PBEsol+SOC run on Cs2KCuF6 (Fm-3m) finished: maximum site-projected spin moment = 1.069 μB, largest single-atom μ_orb (magnitude) = 0.096 μB
r2SCAN run on K2CoF2Br2 (C2/m), +2% biaxial strain in the (001) plane, other dimensions held finished: maximum site-projected spin moment = 2.564 μB, direction-averaged in-plane stress σ_ip (positive for tension) = 1.172 GPa